SrSc2HfO6 (space group R32) by r2SCAN => hole mass (harmonic mean over directions) 0.867 m_e
PbSi4C5 (space group R3m, No. 160) by PW91 => hole mass (harmonic mean over directions) 0.612 m_e
AlScY2O6 (space group P-6m2, No. 187), using the La2ScAlO6 cell parameters by PBEsol => hole mass (harmonic mean over directions) 1.252 m_e
BiSbSeTe2, sheet, +1.5% uniaxial strain in its plane, at right angles to a shortest lattice vector by GLLB-SC (remark: doubtful) => hole mass (harmonic mean over directions) 0.515 m_e
GaInSc2Cd2O8 (space group C2/m, No. 12), (010) biaxial strain, ε = -1% by rev-vdW-DF2 (remark: doubtful) => hole mass (harmonic mean over directions) 1.507 m_e
Al4Sb3Bi (space group Pmm2) by PBEsol => hole mass (harmonic mean over directions) 0.130 m_e
B6N5Sb (space group R32, No. 155) by optB86b-vdW => hole mass (harmonic mean over directions) 0.351 m_e
NbTaK2O6 (space group R3m, No. 160) by PBEsol (remark: doubtful) => hole mass (harmonic mean over directions) 1.458 m_e
Mo2WS6 (space group P3m1, No. 156), +1% uniaxial strain parallel to [11-20] by PBE+D3(BJ) => hole mass (harmonic mean over directions) 0.658 m_e, energy relative to the unstrained cell 1.104 meV/atom, uniaxial stress, positive in tension 2.145 GPa
Zn3MgSeTe3 (space group P3m1, No. 156), pressurized to 3 GPa by r2SCAN+SOC => hole mass (harmonic mean over directions) 0.280 m_e
Mo3WS8 (space group Pmm2, No. 25), (001) biaxial strain, ε = +1.6% by GFN1-xTB (tight binding) (remark: doubtful: it relaxed to a cell whose proportions differ from the given one's by over 8%) => hole mass (harmonic mean over directions) 1.049 m_e, energy relative to the unstrained cell 3.325 meV/atom, mean in-plane stress, positive in tension 1.808 GPa
Ti2HfSr3O9 (space group P4/mmm, No. 123), -1.2% uniaxial strain parallel to [001] by PBEsol (remark: doubtful) => hole mass (harmonic mean over directions) 1.228 m_e